Computed values

When ZnTe (F-43m) is measured, the band gap is 2.26 eV (298 K). HSE06 predicts that ZnTe [#186] has a theoretical Eg^dir of 2.243 eV. MACE-MPA-0 (machine-learned potential) gives Pb3Sn3SeS5 [#8] (biaxially strained by +0.75% in the (100) plane) a lowest zone-center optical phonon frequency (negative if imaginary) of 36.56 cm⁻¹. PET-MAD-S 1.6 (machine-learned potential) gives La2Al2S [#166] a polycrystalline shear modulus in the Voigt-Reuss-Hill approximation of 36.89 GPa, an isotropic Young's modulus in the Voigt–Reuss–Hill (VRH) scheme of 93.28 GPa, an elastic constant C11 of 118.5 GPa, an elastic constant C12 of 43.06 GPa, an elastic constant C13 of 43.35 GPa and an elastic constant C33 of 98.88 GPa. r2SCAN+rVV10 gives Mo2SSeTe2 [R3m] (+2.4% biaxial strain in the (0001) plane) a theoretical band gap Eg of 0.16 eV. SCAN0 predicts that Cs2Li2SeTe [#99] has a theoretical Eg^dir of 4.039 eV. HSE06 predicts that La3GeTe2 [#164] has a density of electronic states g(E) within roughly 0.2 eV on either side of the Fermi level of 0.330 states/eV per atom. PET-OMat-S (machine-learned potential) predicts that TaPt2Ag [#123] has a lowest zone-center optical phonon frequency (negative if imaginary) of 84.15 cm⁻¹. r2SCAN predicts that BaCa2Si6 [R-3] has a formation energy per atom of -0.39 eV per atom. r2SCAN gives InAl3N3As [#160] (biaxially strained by +0.75% in the (0001) plane) an atomic volume of 14.4 Å3/atom. r2SCAN gives MoRh2Al [#123] (remark: doubtful: the average over energy may be far from the value at the Fermi level itself, and can even change the other way) a density of electronic states g(E) within roughly 0.2 eV on either side of the Fermi level of 0.337 states/eV per atom and a mean Fermi velocity ⟨vF⟩ of 5.732 10⁵ m/s. r2SCAN gives LaAu4 [I4/mmm] an atomic volume of 21.7 Å3/atom. PBEsol+SOC gives CuSiO3 [#51] (under biaxial strain of +1% in the (001) plane, other dimensions fixed) (remark: not the ground state) a maximum site-projected spin moment of 0.634 μB and a magnitude of the largest atomic orbital magnetic moment of 0.066 μB. LDA gives KTe [Pbam] (-1.6% biaxial strain in the (001) plane) a strain-induced change in total energy of 2.205 meV/atom and an avg. in-plane stress (+ = tension) of -0.702 GPa. LAK predicts that TiAg [Pmma] has a magnetic moment per atom of 0.67 μB per atom. HSE06 predicts that AlNbO4 [#65] has a theoretical band gap Eg of 2.92 eV. In the lab, Nb3Pt (Pm-3n) shows a = 5.153 Å and a density of 11.5 g/cm³. r2SCAN gives A15 Nb3Pt [#223] a unit cell dimension a of 5.169 angstrom, a density of 11.40 g/cc, an average distance from each atom to its closest neighbor of 2.661 angstrom and an average distance d_avg from Pt to the 12 nearest atoms of 2.889 angstrom. HSE06 predicts that SrPtGa [#194] has a density of electronic states g(E) within roughly 0.2 eV on either side of the Fermi level of 0.489 states/eV per atom. BEEF-vdW predicts that Ga2O3 [R3m] (-1.5% biaxial strain in the (0001) plane, other dimensions held) has a strain-induced change in total energy of 8.084 meV/atom and an avg. in-plane stress (+ = tension) of -7.891 GPa. r2SCAN gives Zr4CN3 [P2/m] a total EPC strength λ of 0.513 and a 300 K electron mean free path of 6.370 nm. r2SCAN gives Rh2Ir [Immm] a formation energy per atom of -0.03 eV per atom. PET-MAD-S 1.6 (machine-learned potential) predicts that Ag3VTe4 [#215] has a lowest zone-center optical phonon frequency (negative if imaginary) of 33.16 cm⁻¹. LDA gives FeCo4Mn [P6/mmm] (-1.2% uniaxial strain along [0001]) (remark: doubtful) a magnetic moment per atom of 0.55 μB per atom. PBEsol gives Ta2CrIr [#123] (under biaxial strain of -3.6% in the (001) plane, other dimensions fixed) a theoretical band gap Eg of 0.00 eV. HSE06 predicts that Na2AgAuTe2 [#187] has a B0 of 31 GPa.